Simulation summary

Within ωB97M-V//ωB97X-D3(BJ), the gas-phase dissociation TiCpMe⁻ → TiMe⁻ + Cp (remark: not checked against measurements; a ground state's spin is unsure; more diffuse functions might bind the anion more) is found to have an energy change on dissociation at 0 K of 3.72 eV.

Within ωB97M-V//ωB97X-D3(BJ), the gas-phase dissociation SiH2(OMe)⁺ → SiH2⁺ + OCH3 (remark: not checked against measurements) is found to have an energy change on dissociation at 0 K of 5.71 eV.